We ran PBEsol on r²SCAN+rVV10 geometries on an aluminum vacancy point defect sitting on the 180° wall between polar domains, wall plane (21-30), in AlN with the wurtzite (B4) structure (an IDB* with a kink every 2½ cells, whose step moves those kinks, charge -3, one defect per 123 Å² of wall) (remark: not checked against measurements) and found that its barrier for the same area of wall without the defect is 1.397 eV.